* AlMoTaTi (space group P4mm): GAM electronic density of states near the Fermi level (within about 0.2 eV) 0.542 states/eV per atom, mean carrier speed at the Fermi energy 2.975 10⁵ m/s
* GaSi2P (space group I-42d): WC calculated band-gap energy 0.60 eV